Simulation summary

| formula | case | method | remark | harmonic wavenumber of the O–H stretching mode [cm^-1] | d(O–H) [Å] | net atomic charge of H from Bader analysis [e] |
|---|---|---|---|---|---|---|
| H interstitial in amorphous In-Sn-Zn-O (In:Sn:Zn = 4:1:1) | q = +1, O–H group with O–Zn = 2.08 Å, O–In = 2.16, 2.36 Å, H···O = 1.91 Å to the next O | r²SCAN | a learned potential made the glass; this method's wavenumbers just missed their lab check | 3555 | 0.973 | 0.59 |
| H interstitial in amorphous In-Hf-Zn-O (In:Hf:Zn = 3:1:2) | H in a hydroxyl, charge state q = +1, hydroxyl O attached to Zn at 1.90 Å and to Hf at 2.23 Å, next O 1.95 Å from this H | r²SCAN | a learned potential made the glass; this method's wavenumbers just missed their lab check | 3590 | 0.971 | 0.58 |
| H interstitial in amorphous In-Ga-Mg-O (In:Ga:Mg = 1:1:1) | charge -1, as a hydroxyl whose O is bonded to Ga at 2.05 Å, Mg at 2.11 Å, Mg at 2.17 Å, In at 2.64 Å, with the next O 1.71 Å from H | r²SCAN | a learned potential made the glass; this method's wavenumbers just missed their lab check | 3091 | 0.997 | 0.62 |